Computed values

[r2SCAN+SOC] K3InBr4 (space group I4/mmm), +2.4% biaxial strain in the (001) plane: elastic strain energy = 5.020 meV/atom, mean in-plane stress (negative in compression) = 0.864 GPa